Computed values

DFT (r2SCAN) predicts that monoclinic Cd8Zr3TiO16 (No. 3) has a mean nearest-neighbour (NN) distance of titanium for a coordination number of 6 of 1.998 Å and a mean nearest-neighbour (NN) distance of zirconium for a coordination number of 6 of 2.112 Å.
HSE06+D3 gives monoclinic TiZrS4 (No. 15) a mean nearest-neighbour (NN) distance of titanium for a coordination number of 6 of 2.428 Å.